First-principles data

aminated monoclinic HfO2(001), with 3.8 bridging NH2 and 3.8 bridging OH per nm², reaction N-H* + HfCl4 → N-HfCl3* + HCl at a full inhibitor layer of aniline (bound by aniline + NH2* → C6H6N* + NH3; 3.8 per nm²), less one molecule per cell,, 1.06 nm² cell, gas at 10 Pa by transition-state theory on HSE06-D3(BJ)//r2SCAN+rVV10 (remark: not checked against measurements; the slab has a lower form; with estimated vibrations) → base-10 logarithm of the unimolecular rate constant from the adsorbed state in s⁻¹ at 250 °C -0.3
hydroxylated (0001) surface of wurtzite ZnO with 5.6 bridging OH groups per nm², reaction Hf(NMe2)4 → Hf(NMe2)3* + NMe2* (Hf(NMe2)4 = tetrakis(dimethylamido)hafnium) at a full inhibitor layer of aniline (bound by aniline + OH* → C6H6N* + H2O; 4.9 per nm²), 1.44 nm² surface unit cell by rev-vdW-DF2//r2SCAN+rVV10 (remark: not checked against measurements; from a constrained structure, not a true saddle; the polar slab has an unscreened field) → E_TS relative to the separated reactants 7.64 eV, E_a from the adsorbed state 8.23 eV, increase in TS energy caused by the inhibitor, relative to the uninhibited surface, each at its best site 10.14 eV
a-Al2O3 slab with 7.2 surface OH per nm², reaction SiMe2(NMe2)2 → SiMe2(NMe2)* + NMe2* (with one of the surface's OH pulled off it and onto the Si in the product's settled form, so that the unit has no bond to the surface; SiMe2(NMe2)2 = bis(dimethylamino)dimethylsilane), 1.11 nm² surface unit cell by optB88-vdW//r2SCAN+rVV10 (remark: not checked against measurements; a product has no bond to the surface, and might desorb; one patch of a glass that a learned potential made; other bonds change too; the slab has a lower form) → ΔE_r for forming the adsorbed products from the non-interacting reactants, with the surface annealed -1.60 eV
bare Ru(0001) slab, reaction Hf(NMe2)4 → C8H23HfN4* + H* (by C-H scission; Hf(NMe2)4 = tetrakis(dimethylamido)hafnium) at a full inhibitor layer of p-toluidine (bound by toluidine → C7H8N* + ½ H2; 1.9 per nm²), 1.57 nm² supercell, gas pressure 10 Pa by transition-state theory on rev-vdW-DF2//r2SCAN+rVV10 (remark: not checked against measurements; an unconfirmed saddle; assumes that the H is carried off; with estimated vibrations) → log10(r_net / s⁻¹) per site at 150 °C, competing reactions neglected -14.8, log10(r_net / s⁻¹) per site at 250 °C, competing reactions neglected -13.3, log10(r_net / s⁻¹) per site at 350 °C, competing reactions neglected -12.2
bare W(110) slab, (cyclopentadienyl)trimethoxohafnium adsorbed on a full inhibitor layer of aniline (bound by aniline → C6H6N* + ½ H2; 2.7 per nm²), less one molecule per cell,, 1.48 nm² surface unit cell by transition-state theory on rev-vdW-DF2//r2SCAN+rVV10 (remark: not checked against measurements; with estimated vibrations) → log10 of the molecular desorption rate constant in s⁻¹ at 150 °C 12.5
bare TaN(100) (cubic, distorted), reaction Ru(dmbd)(CO)3 → C9H9O3Ru* + H* (by C-H scission, on the surface's metal atoms; Ru(dmbd)(CO)3 = tricarbonyl(2,3-dimethylbutadiene)ruthenium), 1.54 nm² surface unit cell by RPBE//r2SCAN+rVV10 (remark: r2SCAN+rVV10 missed its lab check on barriers; a structure isn't fully relaxed; includes a rearrangement of the surface; its electronic state is in doubt; other bonds change too; the adsorbed molecule has a nearly broken bond; the ideal slab's distortion is peculiar to this cell) → E_a from the adsorbed state 1.21 eV
bare Cu(111) slab, reaction Ru(dmpd)2 → Ru(dmpd)* + dmpd* (Ru(dmpd)2 = bis(2,4-dimethylpentadienyl)ruthenium) at a full inhibitor layer of butanethiol (bound by BuSH → C4H9S* + ½ H2; 6.1 per nm²), less one molecule per cell,, 1.48 nm² supercell, gas pressure 10 Pa by transition-state theory on optB88-vdW//r2SCAN+rVV10 (remark: not checked against measurements; a surface atom is drawn up, over an unknown barrier; from a constrained structure, not a true saddle; its electronic state is in doubt; the final products' energy is unknown; with estimated vibrations) → log10(r_net / s⁻¹) per site at 150 °C, competing reactions neglected -48.2, log10(r_net / s⁻¹) per site at 250 °C, competing reactions neglected -39.2, log10(r_net / s⁻¹) per site at 350 °C, competing reactions neglected -33.0
O-MoH(C5H5)2*-modified a-TiO2 (4.1 OH per square nanometre), the chemisorbed product of O-H* + MoCp2H2 → O-MoH(C5H5)2* + H2, reaction MoH(C5H5)2* + H2 → MoH2(C5H5)* + CpH, 1.46 nm² surface unit cell by rev-vdW-DF2//r2SCAN+rVV10 (remark: not checked against measurements; one patch of a glass that a learned potential made; the reference surface relaxed to a lower form; the surface rearranged as it relaxed) → reaction energy with the products still adsorbed, referenced to the separated reactants 0.25 eV, reaction energy from the separated reactants to the separated products 1.07 eV, desorption energy of the gaseous by-product 0.82 eV
bare Rh(111) slab, reaction MoOCl4 → MoOCl3* + Cl*, 0.99 nm² supercell, gas pressure 10 Pa by transition-state theory on r2SCAN+rVV10 (remark: this method missed its lab check on sticking probabilities; a lower, reacted state exists; an upper limit; no saddle was found; r2SCAN+rVV10's magnetism here may be an artefact) → log10(r_net / s⁻¹) per site at 150 °C, competing reactions neglected 4.2, log10(r_net / s⁻¹) per site at 250 °C, competing reactions neglected 4.2, log10(r_net / s⁻¹) per site at 350 °C, competing reactions neglected 4.1, log10(r_net / s⁻¹) per site at 450 °C, competing reactions neglected 4.1
amorphous SiO2 (4.1 OH per nm²) after chemisorption of Mo(PhEt)2 as O-Mo(PhEt)(PhEt·H)* at O-H* sites, with no ligand released, reaction Mo(PhEt)(PhEt·H)* + H2 → MoH(PhEt)(PhEt·H)* + H* (with that H on an atom that held the fragment, and then MoC16H22 leaves to the gas), 1.45 nm² surface unit cell by optB88-vdW//r2SCAN+rVV10 (remark: not checked against measurements; a lower path may exist; an approximate top, which may be no true saddle; one patch of a glass that a learned potential made; the precursor's own reaction is doubtful; the saddle covers only part of the step; the slab has a lower form) → E_a from the adsorbed state 0.95 eV, E_TS relative to the separated reactants 0.85 eV
clean TiN(100) surface, reaction [C8H17O3P]H* + MoCl5 → [C8H17O3P]MoCl4* + HCl at a full inhibitor layer of octylphosphonic acid (bound by OctPO3H2 → PC8H18O3* + ½ H2; 5.0 per nm²), less one molecule per cell,, 1.78 nm² supercell, gas pressure 10 Pa by transition-state theory on optB88-vdW//r2SCAN+rVV10 (remark: not checked against measurements; an unconfirmed saddle; each molecule is taken to wait as the bound ion; the adsorbed precursor is ionized, so this holds only at about one per cell; the separated products may be too high; with estimated vibrations) → log10(r_net / s⁻¹) per site at 250 °C, competing reactions neglected -5.5, log10(r_net / s⁻¹) per site at 400 °C, competing reactions neglected -3.6, log10(r_net / s⁻¹) per site at 550 °C, competing reactions neglected -3.3
hydroxylated monoclinic ZrO2(-111), with 4.5 bridging OH per nm², carrying the product of Ru(dmbd)(CO)3 → Ru(dmbd)(CO)2* + CO, H2 adsorbed, 1.33 nm² surface unit cell by HSE06-D3(BJ)//r2SCAN+rVV10 (remark: not checked against measurements) → molecular E_ads, negative for exothermic adsorption -0.21 eV